DFT results

GGA-PBEsol run on Mo3Pd (#221), lattice parameters set to Mo3Ni values finished: bulk modulus B = 354 GPa
GGA-PBE run on Co20In3B6 (#225) finished: calculated gap between occupied and unoccupied bands at the sampled k-points (may overestimate the band gap, reported as 0 below 0.1 eV) = 0.00 eV
GGA-PBE run on Hf4CN3 (#47), uniaxial strain ∥ [001]: -2.4% finished: mean density of states in a window of roughly ±0.2 eV centred on EF = 0.274 states/eV per atom, E_strain = 8.913 meV atom⁻¹, σ (uniaxial, tension positive) = -10.04 GPa
WC run on rock-salt MgS (Fm-3m), -2% biaxial strain in the (001) plane finished: hole effective mass mh* harmonically averaged over directions = 0.478 m₀